DFT results

* monoclinic BaScCuSe3(010) surface (space group P21/m, monoclinic), 4.0 Å thick film: DFT-HSE06 calculated band gap Eg 3.09 eV
* Fe4CoSi, film with its surfaces parallel to the (101) planes, slab thickness of about 11 Å, indexed in the ordered cell, Fe atoms nearest the surface replaced with Mn: DFT-r2SCAN average DOS within approximately ±0.2 eV of the Fermi level 0.474 states/eV per atom, spin polarisation in the vicinity of the Fermi level -29.89 %, highest spin moment of any atom 3.986 μ_B
* trigonal BaInTeO6(11-20) surface (space group P312, trigonal), 5.5 Å thick film: DFT (LDA) average DOS within approximately ±0.2 eV of the Fermi level 1.293 states/eV per atom
* monoclinic H4MnO2Br2 (space group C2/m, monoclinic), neutral vacancy on the H sublattice (V(H)), 36-atom supercell, elemental reference states: optB88-vdW (remark: not the ground state; doubtful: it includes the strain energy of another functional's geometry) E_f 1.21 eV